Calculated properties

At the HSE level, Rh on C's site in C in Fd-3m (charge 0, spin 1/2, about C3v symmetry, nucleus: C with 3 C at 1.49 Å and 1 Rh at 1.83 Å, with the most spin) shows a smallest-magnitude principal value of the ¹³C hyperfine tensor of 8.48 MHz, an intermediate-magnitude principal value of the ¹³C hyperfine tensor of 8.48 MHz, a ¹³C hyperfine principal value A$_{zz}$ (largest in magnitude) of 136 MHz and a core polarisation term of the ¹³C isotropic HFCC of -51.7 MHz.
According to HSE, Cu on Si's site in 3C-SiC in F-43m (3C polytype, charge -1, spin 1, about C3v symmetry, nucleus: C with 3 Si at 1.82 Å and 1 Cu at 1.99 Å, 1.99 Å from the atom with the most spin) has a smallest-magnitude principal value of the ¹³C hyperfine tensor of -2.20 MHz, an intermediate-magnitude principal value of the ¹³C hyperfine tensor of -2.20 MHz, a ¹³C hyperfine principal value A$_{zz}$ (largest in magnitude) of -3.88 MHz and a core polarisation term of the ¹³C isotropic HFCC of -2.01 MHz.